DFT results

With vdW-DF2, we obtain for In_i^0 in ordered In0.375Ga0.5Al0.125As in Cm (32-atom supercell, referenced to the pure elements) (remark: doubtful: it includes the strain energy of another functional's geometry) a defect formation energy of 4.1 eV.